| Formula | Symmetry | Case | Theory | Remark | Result |
|---|---|---|---|---|---|
| hydroxylated (1̄11) surface of monoclinic HfO₂ with 2.3 terminal and 2.3 bridging OH groups per nm² | - | C atom (bonded to H and 2 N; C-N 1.33 Å) of intact adsorbed 1,2,4-triazole, θ = 0.76 nm⁻² | PBEsol ΔSCF on r²SCAN+rVV10 geometries | its lab check passed, but had no case like this | C 1s core ionization energy (relative to the vacuum level of the surface with no adsorbate, calibrated using one experimental peak) 292.02 eV |
| w-aluminum nitride | - | Al_N center, charge -1, spin 1/2, about Cs symmetry, nucleus: Al with 3 N at 1.89 to 1.90 Å and 1 Al at 2.25 Å, 2.25 Å from the atom with the most spin | r²SCAN on HSE06 geometries | - | quadrupole coupling constant C_Q(²⁷Al) -7.67 MHz; net unpaired spin inside the atomic Voronoi polyhedron 0.011 electrons |
| clean Rh(111) | - | Al atom (bonded to 2 Cl and C, and to 3 Rh of the surface) of intact adsorbed AlMeCl2, θ = 1.01 nm⁻² | PBEsol ΔSCF on r²SCAN+rVV10 geometries | not checked against measurements | core-level Al 2p3/2 binding-energy shift (relative to Al bonded to C and 2 Cl in gaseous AlMeCl2, after adding the adsorbate-free surface's work function) -2.81 eV |
| tetragonal P42/nmc ZrO₂ with La substituting 6.25% of the cation sites and charge-compensating vacancies on 1.56% of the O sites | - | coherent with the (001) plane of the polar phase at -3% biaxial strain, in its own most stable orientation, one SQS supercell (Zr₃₀La₂O₆₃) | HSE06 on r²SCAN+rVV10 geometries | not checked against measurements | calculated energy gap (counting any defect levels) 5.58 eV |
| cobalt | P6₃/mmc, hexagonal | cleavage fracture along a (0001) sheet of H_i defects, Γ_H = 19.12 nm⁻² (1 per primitive 2D cell), cell charge q = 0, cleaved between atomic planes spaced by 1.98 Å | r²SCAN on rescaled PBEsol geometries | not checked against measurements | rigid ΔW_sep per H atom (doped minus pure crystal) -0.50 eV; maximum traction under rigid separation (estimated at the PBEsol peak-traction opening) 26.0 GPa; relative shift of the maximum traction from the pure-crystal value, estimated at the opening of maximum traction in PBEsol -25.4 % |
| OZr₃ | P6₃22, hexagonal | r²SCAN geometry | LAK + Boltzmann transport with a constant mean free path | not checked against measurements | orbital magnetoresistance with the field perpendicular to the current (three-axis average, field × mean free path = 100 T nm) 0.97 %; orbital magnetoresistance with the field perpendicular to the current (three-axis average, field × mean free path = 1000 T nm) 24 %; longitudinal orbital MR (three-axis average, field × mean free path = 100 T nm) 0.50 %; longitudinal orbital MR (three-axis average, field × mean free path = 1000 T nm) 9.9 % |
| amorphous Si3N4 with 4.3 NH2 and 4.3 NH per nm² | - | reaction [C2H2O2]H* + RuO4 → [C2H2O2]ORuO2(OH)* at a full inhibitor layer of acetic acid (bound by AcOH + NH2* → C2H3O2* + NH3; 4.3 per nm²), less one molecule per cell,, 1.16 nm² cell, gas at 10 Pa | transition-state theory on r²SCAN+rVV10 | not checked against measurements; its edge-sharing tetrahedra may be unusually reactive; one patch of a glass that a learned potential made; the slab has a lower form; with estimated vibrations | Arrhenius activation energy referenced to the adsorbed state at 250 °C 1.25 eV; base-10 logarithm of the Arrhenius A factor for reaction from the adsorbed precursor state in s⁻¹ at 250 °C 11.8; log10 of the first-order rate constant for reaction of the adsorbed species, in s⁻¹, at 250 °C -0.2; log10 of the backward rate constant (s⁻¹) at 250 °C -3.0; log10 of the reaction probability per impingement at T = 250 °C -10.2 |
| rutile stannic oxide | P4₂/mnm, tetragonal | - | HSE06 (partly with r²SCAN force constants) + 3- and 4-phonon and isotope scattering | not checked against measurements | mean phonon relaxation rate 1/τ (T = 300 K, f = 1.5 THz) 14 ns⁻¹; mean phonon relaxation rate 1/τ (T = 300 K, f = 2 THz) 25 ns⁻¹; mean phonon relaxation rate 1/τ (T = 300 K, f = 3 THz) 51 ns⁻¹; mean phonon relaxation rate 1/τ (T = 300 K, f = 4 THz) 90 ns⁻¹; mean phonon relaxation rate 1/τ (T = 300 K, f = 6 THz) 170 ns⁻¹; mean phonon relaxation rate 1/τ (T = 300 K, f = 8 THz) 220 ns⁻¹ |